HISS run on tetragonal RhIrLaSb2 (P4/nmm, no. 129), neutral Sb vacancy (VSb) (4-fold site), 30 atoms per supercell finished: electronic DOS in a window of about ±0.4 eV centered on the Fermi energy = 0.501 states/eV per atom
PBEsol+D3(BJ) run on orthorhombic ordered In0.2Al0.8P0.4As0.6 (Imm2, no. 44), (100) face, slab thickness = 4.0 Å finished: E_vac − E_CBM = 3.50 eV
DD-PBE0 run on tetragonal perovskite strontium hafnate, Hf-site Pt (PtHf), 12.5% Pt doping finished: calculated largest spacing between adjacent energy levels near the Fermi level = 4.676 eV, calculated electronic gap between occupied and empty levels = 4.676 eV [lab value: undoped SrHfO3 (cubic perovskite, Pm-3m): band gap = 6.1 eV]
PBEsol run on monoclinic W3ZrHf2C6 (C2/m, no. 12) finished: electronic DOS in a window of about ±0.4 eV centered on the Fermi energy = 0.282 states/eV per atom
LDA run on monoclinic Cu5Au2Pd4 (C2/m, no. 12) (remark: doubtful: it includes the strain energy of another functional's geometry) finished: formation energy = -0.05 eV per atom
M08-SO run on monoclinic MnCd2SbO6 (C2/m, no. 12) (remark: not the ground state) finished: calculated largest spacing between adjacent energy levels near the Fermi level = 5.991 eV, calculated electronic gap between occupied and empty levels = 5.991 eV, maximum spin magnetic moment on a single atom = 3.961 μ_B
HSE06 run on monoclinic Y6P5As (C2/m, no. 12), (010) face, slab thickness = 11.9 Å (remark: doubtful: it includes the strain energy of another functional's geometry) finished: surface energy σ = 1.60 J/m^2
PBEsol run on orthorhombic ordered Cd0.2Hg0.6Zn0.2Se (Imm2, no. 44) (remark: without LO-TO splitting) finished: highest phonon wavenumber at q = 0 (without LO–TO splitting) = 199 1/cm
HSEsol run on hexagonal Hf4GeC2S (P-6m2, no. 187), neutral C self-interstitial (C(i)), 32 atoms per supercell finished: electronic DOS in a window of about ±0.4 eV centered on the Fermi energy = 0.211 states/eV per atom
r2SCAN run on monoclinic ordered Zr1.5Ti0.5Ni2InSb (C2, no. 5) finished: formation energy = -0.67 eV per atom
PBEsol run on In2GaB7N10 (P1) (remark: doubtful: it relaxed to a cell whose proportions differ from the given one's by over 8%) finished: effective mass of electrons = 0.72 m₀
PET-OMat-S (machine-learned potential) run on hexagonal AuSrP (P-6m2, no. 187) finished: single-crystal elastic constant C44 = 24.15 GPa, isotropic Poisson ratio (VRH) = 0.302, speed of sound (longitudinal, polycrystalline) = 3.798 km s⁻¹, S-wave velocity of the polycrystalline material = 2.024 km s⁻¹, elastic-constant Debye temperature T_D = 234.2 K
HSE03 run on KLi2AsBr6 (R-3), (10-10) surface, 7.7 Å film finished: E_vac − E_CBM = 4.85 eV
HSE06 run on orthorhombic La2OS2 (Cmc21, no. 36), (010) face, slab thickness = 22.9 Å finished: E_vac − E_CBM = 2.44 eV
PET-OMat-S (machine-learned potential) run on FeCoRh2As4 (Cc) finished: G_VRH = 63.45 GPa, Hill Young's modulus E_H = 166.9 GPa, highest Gamma-point phonon wavenumber of the calculated cell = 289.9 1/cm, ΔH_mix relative to CoRhAs2 (Pmn21) and FeRhAs2 (Pmn21) = -4.211 meV per atom, isotropic Poisson ratio (VRH) = 0.315, speed of sound (longitudinal, polycrystalline) = 5.189 km s⁻¹
PBE0-1/3 run on tetragonal MnSr2Si2O7 (P-421m, no. 113) finished: calculated largest spacing between adjacent energy levels near the Fermi level = 5.693 eV, calculated electronic gap between occupied and empty levels = 5.693 eV, maximum spin magnetic moment on a single atom = 4.301 μ_B